First-principles data

* pristine Co(0001), surface Co atom (bonded to 9 Co, and to Ru of the adsorbate; level with the adsorbate-free surface's top heavy atom; one of 3 alike) beside intact adsorbed RuCp2, coverage 1.19 per nm²: r2SCAN+rVV10 (remark: partly dissociated, with a bond stretched by over 18%; at best metastable, as a reacted form is lower) shortest Co-Co bond distance 2.41 angstrom, largest bonded Co–Co distance 2.61 angstrom, Co–Ru bond length to the adsorbate 2.44 angstrom